| formula | space group | case | functional | remark | result |
|---|---|---|---|---|---|
| ThCr2Si2-type SrCo2Si2(103) | - | spin polarization neglected | r²SCAN+rVV10 | - | work function Φ 3.55 eV |
| RhCu26 intermetallic | No. 225 | - | r²SCAN | - | bulk modulus 167 GPa |
| Ga15BN16 | No. 156 | - | r²SCANh | - | calculated SOC-corrected band gap 3.21 eV; D_calc 6.10 g/cm^3; ΔE vs. competing phases 72 meV/atom |
| silver magnesium oxide (AgMg26O27) | No. 139 | (001) surface plane | r²SCAN | - | surface energy σ 0.96 J/m² |
| Au2ZrAl | Fm-3m | - | r²SCAN+rVV10 | - | magnetization M 0.00 μB per atom |
| w-aluminum nitride | - | Mn-on-Al substitution | r²SCAN, against HSE06's band edges | - | defect donor level below the conduction band edge 3.74 eV; acceptor energy level EA measured from the top of the valence band 2.72 eV |
| Zn16TeS15(211) | No. 217 | - | r²SCAN | may be polar | surface energy σ 0.87 J/m² |
| LaSiBr | No. 164 | - | r²SCAN+D4 | - | cell volume per atom 27.9 Å^3/atom |
| Zr2Ir2Cd intermetallic | No. 71 | - | r²SCAN | - | formation energy -0.66 eV atom⁻¹ |
| tungsten osmium boride (W2OsB2) | No. 58 | (100) surface plane | r²SCAN+rVV10 | - | surface energy σ 3.58 J/m² |
| CeMg2Si2 | P4/mmm | - | r²SCAN | - | magnetization M 0.00 μB per atom |
| ScIn3 intermetallic | No. 139 | (112) surface plane | r²SCAN+rVV10 | - | work function Φ 3.91 eV |
| LiRhIn2 intermetallic | No. 225 | - | r²SCAN | - | formation energy -0.50 eV atom⁻¹ |
| LiSc2Tc intermetallic | No. 225 | - | r²SCAN | - | formation energy -0.08 eV atom⁻¹ |
| Sc2Au intermetallic | No. 62 | (210) surface plane | r²SCAN | - | work function Φ 3.71 eV |
| sodium lutetium copper sulfide (Na7Lu8CuS16) | No. 8 | - | HSE | - | magnetization M 0.00 μB per atom |